1. Bi2W2O9 in Pbcn, N on O's site, site 8d at 0.09 0.47 0.99, in the growth that favours it most: r²SCAN with HSE06 band edges formation energy in the +3 charge state with the Fermi level at the valence band maximum -0.29 eV, formation energy in the +2 charge state with the Fermi level at the valence band maximum 0.56 eV, formation energy in the 0 charge state with the Fermi level at the valence band maximum 3.31 eV, formation energy in the -1 charge state with the Fermi level at the valence band maximum 4.50 eV